optB88-vdW//r2SCAN+rVV10 predicts that bis(ethylcyclopentadienyl)ruthenium adsorbed on a full inhibitor layer of iodoethane (bound by EtI → C2H5* + I*; 1.7 per nm²), less one molecule per cell, on clean (100)-oriented TiN surface (1.78 nm² cell) (remark: not checked against measurements) has a molecular E$_{ads}$, negative for exothermic adsorption of -1.62 eV.
optB88-vdW//r2SCAN+rVV10 predicts that the reaction [C6H6N]* + HfCl4 → Cl* + [C6H6N]HfCl3 at a full inhibitor layer of aniline (bound by aniline + NH2* → C6H6N* + NH3; 3.8 per nm²) on aminated m-HfO$_{2}$(001) with 3.8 bridging NH$_{2}$/nm² and 3.8 bridging OH/nm² (1.06 nm² cell) (remark: not checked against measurements; in the adsorbed product the ligand only bridges to the surface; the slab has a lower form) has a reaction energy from the separated reactants to the adsorbed products of -0.29 eV.
optB88-vdW//r2SCAN+rVV10 predicts that (1,3-cyclohexadiene)(methylcyclopentadienyl)iridium adsorbed on a full inhibitor layer of aniline (bound by aniline → C6H6N* + ½ H2; 5.4 per nm²), less one molecule per cell, on bare Cu(111) (1.48 nm² cell) (remark: not checked against measurements) has a molecular E$_{ads}$, negative for exothermic adsorption of -0.79 eV.
r2SCAN+rVV10 gives the reaction MoO2Cl2 → MoO2Cl2* (between the inhibitors) at a full inhibitor layer of butanethiol (bound by BuSH → C4H9S* + ½ H2; 6.1 per nm²), less one molecule per cell, on pristine W(110) (1.48 nm² cell) (remark: not checked against measurements; the adsorbed precursor is ionized, so this holds only at about one per cell; the inhibitors move aside, over an unknown barrier; the reference layer relaxed to a lower form; the top may be a constrained point on the way into the layer) a ΔE‡ (from the adsorbed state) of 0.11 eV.
transition-state theory on r2SCAN+rVV10 gives the reaction C7H18NSi* + H2O → SiMe3(NEt2) + OH* at a full inhibitor layer of (diethylamino)trimethylsilane (bound by SiMe3(NEt2) → SiC7H18N* + ½ H2; 1.9 per nm²) on bare Ru(0001) (1.57 nm² cell, gas at 10 Pa) (remark: this method missed its lab check on layers' densities and losses; includes a rearrangement of the surface) an Arrhenius activation energy for reaction from the adsorbed state (250 °C) of 0.52 eV, a log10 of the pre-exponential factor for the reaction from the adsorbed state in s⁻¹ at 250 °C of 11.8 and a decadic logarithm of the rate coefficient in s⁻¹ for reaction out of the adsorbed state at 250 °C of 6.8.
rev-vdW-DF2//r2SCAN+rVV10 gives the reaction N-H* + RuCp2 → N-Ru(C5H5)* + CpH (RuCp2 = bis(cyclopentadienyl)ruthenium) on SiO$_{2}$(101) (α-cristobalite, NH$_{2}$ coverage 4.9 nm⁻²) (1.63 nm² cell) (remark: r2SCAN+rVV10 missed its lab check on barriers; a higher saddle may lie on the way; the slab has a lower form; the surface is metastable, as it has a lower form) a ΔE‡ (from the adsorbed state) of 2.42 eV and a saddle-point energy relative to the isolated reactants of 1.73 eV.